Simulation summary

| Crystal | Case | Functional | Remark | Result |
|---|---|---|---|---|
| α-cristobalite SiO2(101) terminated by 4.9 non-geminal single silanol groups per nm² | reaction O-H* + SiCl4 → O-SiCl3* + HCl (first ligand exchange), lateral cell area of 1.63 nm² | transition-state theory on HSE06-D3(BJ)//r²SCAN+rVV10 | r2SCAN+rVV10 missed its lab check on barriers | log10 k (s⁻¹) for barrier crossing from the adsorbed state, 300 °C 3.9; log10 k (s⁻¹) for barrier crossing from the adsorbed state, 400 °C 5.0 |
| mono-F-terminated Si(100)-(2×1) (one F bonded to each dimer atom) | etch step (*Ge)SiF3 → *GeF + SiF2(g) (SiF2 leaving; once the site has reacted with 2 F2; Ge in place of three of the site's Si neighbours), A = 1.18 nm² per surface cell | transition-state theory on HSE06-D3(BJ)//r²SCAN+rVV10 with a ωB97M-V cluster correction | r2SCAN+rVV10 missed its lab check on barriers; a higher saddle may lie on the way; the products lie above the transition state; the saddle may be that of another motion | log10[k(25 °C)/s⁻¹] for crossing the barrier -29.1; log10[k(250 °C)/s⁻¹] for crossing the barrier -10.3; log10[k(600 °C)/s⁻¹] for crossing the barrier -0.3 |
| Cl-covered Si(001)-2×1 | reaction GeH2(g) + Cl* → GeH2Cl* (insertion in a surface bond) at a surface Ge atom next to Ge, 2.36 nm² cell | transition-state theory on ωB97M-V//r²SCAN+rVV10 | not checked against measurements; a barrierless path may exist | log10 k (s⁻¹) for barrier crossing from the adsorbed state, 800 °C 11.8; log10 k (s⁻¹) for barrier crossing from the adsorbed state, 1000 °C 11.9 |